With HSE06 hybrid DFT, we obtain for the Ta-Mo-Co compound TaMoCo6 [P4/mmm, #123] a density of states within about 0.2 eV of the Fermi energy of 0.598 states/eV per atom.
Calculations on the Fe-Co-Pb compound FeCo2Pb [Fm-3m, #225] with r2SCAN+rVV10 yield a density of states within about 0.2 eV of the Fermi energy of 0.161 states/eV per atom, a mean Fermi velocity ⟨vF⟩ of 9.889 10⁵ m/s, a DOS spin polarization near EF of 86.65 % and a highest spin moment of any atom of 3.198 Bohr magnetons.